Computed values

Sc2AlGaN4 (P4/mmm), 1/1 superlattice; vdW-DF-cx; V/N 10.4 Å³ per atom
Bi2Te3, sheet, two layers, parallel, Te over Te; r2SCAN+D3(BJ); electron affinity (EA) 4.21 eV
NiIr (Pmmn), 2 + 2 superlattice; PBE; density of states within about 0.4 eV of the Fermi energy 1.367 states/eV per atom; direction-averaged Drude plasma frequency 5.309 eV; ⟨ρλ⟩ (orientational average) 6.479 10⁻¹⁶ Ω m²
HfVO4 (P-421m), 2/2 superlattice; PBEsol; formation energy per atom -2.87 eV per atom
WSeTe, sheet, two layers, turned 180°, Se over W; rVV10 (remark: doubtful); ionization energy 4.17 eV
zinc-blende AlP (F-43m); PBE; V/N 20.9 Å³ per atom
InS, 2D sheet, 180°-twisted bilayer with S in the hollow position; PBEsol+D3; ionization energy 6.21 eV
ordered InSe0.5S0.5, 2D sheet; PET-MAD-S 1.6+D3(BJ) (machine-learned potential); formation energy per atom -0.65 eV per atom
Y2Al2SiGe (C2/m), 2/2 superlattice; LDA; V/N 18.9 Å³ per atom
AlSb; PBE; B0 50 GPa [measured: bulk modulus 59.2 GPa (298 K, adiabatic)]
ordered Al0.5Ga0.5Sb (P-4m2); PET-OMat-S (machine-learned potential); V/N 30.1 Å³ per atom
Rb2Li2SeS (Pmm2), 3/3 superlattice; r2SCAN; average electron effective mass 0.32 m₀
Ta2W2GeSi7 (Imm2), 1 + 1 superlattice; r2SCAN; V/N 14.1 Å³ per atom
TiGaAl2Sb2As2 (Pmm2), 4/4 superlattice; PBE; net spin moment 0.12 μB per atom
TaS2, 2D sheet, 180°-twisted bilayer with S in the hollow position; PBE+D3(BJ); unit cell dimension a 3.305 Å; mean NN distance 2.468 Å; thickness between the outermost atoms 9.028 Å; interlayer separation d (center to center) 5.888 Å
BaSrTiRuO6 (P4mm), 1 + 1 superlattice; PBE (remark: doubtful); density of states within about 0.4 eV of the Fermi energy 0.365 states/eV per atom
FeNiB2 (Pmn21); SevenNet-0 (machine-learned potential); V/N 8.0 Å³ per atom
La2Bi (I4/mmm); PBEsol; unit cell dimension a 4.626 Å; lattice parameter c 18.33 Å; ρ 8.240 g/cm³; mean NN distance 3.323 Å; La–neighbour distance averaged over the 5 closest atoms 3.329 Å
InAlO3 (P63/mmc); PBEsol; V/N 10.9 Å³ per atom
AuCuPd (P2/m), 1/1 superlattice; PBEsol; formation energy per atom -0.06 eV per atom
Al3Ga3P2As2Sb2 (Pm), 1/1 superlattice; PET-OMAD-S (machine-learned potential); V/N 23.8 Å³ per atom
Pt6SbAs (P4/nmm), 2 + 2 superlattice; PBE; V/N 16.8 Å³ per atom
RbAgY2F8 (P2/m), 1/1 superlattice; PBEsol; Rb–neighbour distance averaged over the 6 closest atoms 2.753 Å; Ag–neighbour distance averaged over the 6 closest atoms 2.519 Å
BaO2 (Cmcm); PBEsol; hole conductivity effective mass (directional harmonic mean) 2.132 m₀
Mg2CdZnSe2S2 (C2/m), 2/2 superlattice; PBE (remark: doubtful: it includes the strain energy of another functional's geometry); formation energy per atom -0.88 eV per atom
BiSbSe3, 2D sheet, bilayer, 180° twist, Se above subsurface Se; r2SCAN+D3(BJ) (remark: doubtful); electron affinity (EA) 4.87 eV
A15 Nb3Au; PBE; density of states within about 0.4 eV of the Fermi energy 1.196 states/eV per atom
MoWSi2C4 (P3m1), 1/1 superlattice; PBEsol; V/N 11.5 Å³ per atom
Ga2SeS, sheet, two layers, turned 180°, Se over S; HSE06; calculated band gap 2.72 eV
Sc2Nb2AuAg (Cm); PBE; Nb–neighbour distance averaged over the 12 closest atoms 3.009 Å
Ta2Nb2AsP3 (Cm), 1/1 superlattice; MACE-MPA-0 (machine-learned potential); Debye temperature (elastic) 467.8 K
YRhAs (I41md); PET-OMat-S (machine-learned potential); elastic stiffness c44 33.78 GPa; highest phonon frequency at q = 0 for the cell used in the calculation 263.0 cm-1; isotropic Poisson ratio (VRH) 0.389; longitudinal wave speed cL in a polycrystal 4.493 km/s; polycrystalline transverse sound velocity 1.913 km/s; Debye temperature (elastic) 236.2 K